Computed values

## Ga-1212 (Sr2YCu2GaO7)
DFT (r2SCAN) results
Ga 4p orbital occupancy per atom: 0.8
DOS-weighted average of E − E_VBM over occupied Ga 4p states: -3.72 eV
O 2p orbital occupancy per atom: 5.1
DOS-weighted average of E − E_VBM over occupied O 2p states: -3.08 eV